PBEsol ΔSCF on r2SCAN+rVV10 geometries gives a surface Hf atom (bonded to 6 O, and to O of the adsorbate; 1.6 Å below the adsorbate-free surface's top heavy atom) beside reacted CO2 (turned into CH2NO2 (with NH2 from the slab, on Hf)) on aminated (001)-oriented monoclinic HfO₂ with surface densities of 3.8 nm⁻² for bridging NH₂ and 3.8 nm⁻² for bridging OH (coverage 0.95 per nm²) (remark: its lab check passed, but had no case like this; the surface is metastable, as it has a lower form; other products may be lower; less sure for a transition metal in a compound) a Hf 4f7/2 BE shift from the substrate signal of 0.27 eV.